Calculated properties

According to r2SCAN+SOC, Mg5La6Ag (Cmmm) (remark: doubtful: it includes the strain energy of another functional's geometry) has an E_form of -0.1 eV/atom. At the r2SCAN+rVV10 level, the point defect Co_{Cr} in tetragonal CrPt5P (P4/mmm) (1 in 4) shows a mean density of states in a window of roughly ±0.4 eV centred on EF of 0.577 states/eV per atom, a spin polarization around the Fermi energy of 50.77 %, a M_tot per cell of 13.13 μ_B and a largest on-site spin moment of 3.399 μ_B. According to PET-OMAD-S (machine-learned potential), the (100) facet of orthorhombic Ag2H2F5 (Immm) (7.1 Å film) has a surface energy σ of 0.3 J/m^2. At the BEEF-vdW level, tetragonal Al4SnGeTe2 (I-4) shows a V/N of 30 Å³/atom. According to DFT (PBEsol), the point defect As_{Si} in rhombohedral Co3Al3Si (R-3m) (1 in 4) has a substitution energy of 0.9 eV. According to r2SCAN+SOC, the point defect La_{Y} in tetragonal YAlGe (I4/mmm) (1 in 10) (remark: doubtful: it includes the strain energy of another functional's geometry) has a substitution energy of 0.3 eV. According to HSE06 hybrid DFT, the neutral point defect Y_{i} in monoclinic YPd3Au4 (C2/m) (32-atom cell) (remark: doubtful: a label or description may not fit the structure that was computed) has a mean density of states in a window of roughly ±0.4 eV centred on EF of 0.293 states/eV per atom. At the DFT (PBEsol) level, RuGeSi (P4/nmm) shows a mean density of states in a window of roughly ±0.2 eV centred on EF of 0.275 states/eV per atom.